Calculated properties

DFT-r2SCAN gives an O atom (bonded to 1 In, 2 Ga and 1 Zn; 2.58 Å from the defect) at an O vacancy holding one H (charge +1; as H on metal; the missing O was bonded to 2 In and 1 Ga; nearest metals Ga at 1.8 Å, In at 2.2 Å, In at 3.0 Å, Ga at 3.7 Å and Ga at 3.7 Å) in amorphous InGaZnO4 (remark: not checked against measurements; a learned potential made the glass; without the cell's charged background, about 0.2 eV higher per unit of positive charge; with the core hole its sign may differ) an initial-state ΔBE(O 1s) vs. the O mean in the defect-free film of 0.71 eV and a change in the atom's initial-state O 1s binding energy on introducing the defect of 0.16 eV.